Simulation summary

- Ni₂Ge₃O₈ (110) (space group C2/m), 9.8 Å thin film: r2SCAN+rVV10 electron affinity 4.8 eV
- Pd₈In (space group I4/mmm): DFT (PBEsol) elastic constant C33 231.9 GPa, elastic constant C44 83.86 GPa, highest zone-centre vibration of the computed cell 198.4 cm⁻¹, Poisson's ratio (Hill average) 0.368, longitudinal speed of sound in a polycrystal 4.720 km/s, transverse speed of sound in a polycrystal 2.155 km/s
- ZnP₂O₄H₄ (space group Pmma), O-site Cl (ClO) (2-fold site), site fraction 1/16: rVV10 substitution energy 4.2 eV
- Mg3HfTiMnN6 (space group C2): LAK hole mass (harmonic mean over directions) 0.621 m_e, largest spin moment on one atom 3.004 μB
- Hf2PtGe2 (space group C2/m): rev-vdW-DF2 density of states within about 0.4 eV of the Fermi level 0.426 states/eV per atom
- Hf₃MoC₃N (space group Amm2): DFT (PBEsol) volume 11 Å³/atom
- TiNiCu₂ (100) (space group P4/nmm), 9.2 Å thin film: DFT (PBEsol) work function 4.2 eV
- MgAl₂ (space group Fddd), Al-site Ge (GeAl) (next to 8 Al and 4 Mg), site fraction 1/16: PET-OMAD-S (machine-learned potential) substitution energy -0.1 eV
- ScZr₂PdCu₂Al₃ (space group Amm2), Pd-site Au (AuPd), site fraction 1/4: DFT (PBEsol) substitution energy 0.5 eV
- Hf5ZrC4N2 (space group P3m1), P substituting for C (site 1 of 4), 1 in 16: r2SCAN+SOC density of states within about 0.4 eV of the Fermi level 0.176 states/eV per atom
- Sr₂AuSb (110) (space group Fm3̄m), 8.2 Å thin film: r2SCAN meta-GGA electron affinity 2.9 eV
- MnCo₅Zn₂ (space group I4/mmm): DFT (PBEsol) density of states within about 0.2 eV of the Fermi level 1.061 states/eV per atom, spin polarisation near the Fermi level -14.84 %, shear modulus (Hill average) 73.32 GPa, Young's modulus (Hill average) 195.0 GPa, elastic constant C11 352.2 GPa, elastic constant C12 47.39 GPa
- hexagonal La₂O₂S (112̄0) (space group P3̄m1), 4.0 Å thin film: DFT (PBEsol) computed smallest direct gap 3.048 eV
- HfCoGe (001) (space group Pnma), 14.2 Å thin film: vdW-DF-C09 work function 3.5 eV
- ZrNi5Pt3 (space group Imm2): r2SCAN meta-GGA density 13.40 g/cm³, mean distance to the nearest neighbour 2.594 Å, lattice constant a 3.719 Å, lattice constant b 8.096 Å, lattice constant c 7.984 Å, mean distance from Pt to its 12 nearest neighbours 2.667 Å
- HgAlGaSe₂ (space group C2/m): PET-MAD-S 1.6 (machine-learned potential) formation energy -0.6 eV/atom